We ran HSEsol on β-CsBiS2 (space group P21/c) and found that its theoretical minimum direct band gap is 2.50 eV, its theoretical energy gap including spin-orbit interaction is 2.09 eV, its theoretical density is 5.08 g/cm^3 and its energy above the lowest-energy combination of other phases is 21 meV/atom. Experimentally, it has a band gap of 1.43 eV (β, CsSbS2 type).
When rhombohedral BCl2KO3Zn2 (space group R32, rhombohedral) is calculated with HSE, the theoretical minimum direct band gap is 5.99 eV.
When monoclinic LiNa7O4 (space group Pm, monoclinic) is calculated with HSE, the theoretical minimum direct band gap is 3.79 eV.
We ran HSE on monoclinic AlAs2RbS5 (space group C2, monoclinic) and found that its theoretical minimum direct band gap is 3.48 eV.